Calculated properties

Crystal, Case, Functional, Remark, Result
AlN(0001) (initially 0.75 ML NH2 + 0.25 ML NH3 filling the Al top sites) with 9.0 Cl atoms per nm² in place of NH2, 1.00 nm² supercell, r²SCAN+rVV10, the polar slab has an unscreened field, VBM of the upper half of the slab vs. vacuum -6.31 eV
"restructured, hydroxylated h-La2O3(0001) surface bearing OH, after OH-to-F exchange at 7.5 sites per nm²", 1.20 nm² supercell, HSE06//r²SCAN+rVV10, -, VBM of the upper half of the slab vs. vacuum -6.36 eV; LUMO level of the upper half of the slab relative to vacuum -1.00 eV